Calculations on hole carriers in strontium dioxide (I4/mmm, no. 139) with r²SCAN + spin-orbit coupling yield a maximum power factor per unit relaxation time (PF/τ) at room temperature of 20 ×10¹⁰ W/(m K² s), a maximum power factor per unit relaxation time (PF/τ) at 600 K of 50 ×10¹⁰ W/(m K² s) and a maximum power factor per unit relaxation time (PF/τ) at 900 K of 76 ×10¹⁰ W/(m K² s).